DFT results

DFT-r2SCAN run on Mg2RhSn [P6_3/mmc] finished: states at Fermi level with spin-orbit coupling = 0.33 per eV per atom
r2SCAN+rVV10 run on GeTa2Te4 [P21/c] finished: states at Fermi level with spin-orbit coupling = 0.03 per eV per atom
DFT-r2SCAN run on MnRhAu2 [I-4m2] finished: states at Fermi level with spin-orbit coupling = 0.61 per eV per atom
DFT-r2SCAN run on Zr6PdAu5 [C2/m] finished: states at Fermi level with spin-orbit coupling = 0.67 per eV per atom